Simulation summary

tetragonal La2CuZnAl6 (#99) | PET-OMat-S (machine-learned potential) | formation energy from the elements -0.47 eV atom⁻¹
orthorhombic Zn4SnS3Se2 (#44) | GGA-PBEsol | formation energy from the elements -0.47 eV atom⁻¹
orthorhombic Ga2BAs2Sb (#44) | PET-OMat-S+D3(BJ) (machine-learned potential) | formation energy from the elements -0.05 eV atom⁻¹
Pd3B (P6322) | HSE (remark: doubtful: it includes the strain energy of another functional's geometry) | formation energy from the elements -0.37 eV atom⁻¹
LiIn5 (P4/mmm) | GGA-PBEsol | formation energy from the elements -0.09 eV atom⁻¹
tetragonal CaLaS2 (#123) | PET-MAD-S 1.6 (machine-learned potential) | formation energy from the elements -2.39 eV atom⁻¹
rhombohedral CdGa4Bi4Te (#160) | PET-OMat-S+D3(BJ) (machine-learned potential) | formation energy from the elements 0.02 eV atom⁻¹
ZrAlB4 (Pmma), 2 + 2 superlattice | GGA-PBEsol | formation energy from the elements -0.50 eV atom⁻¹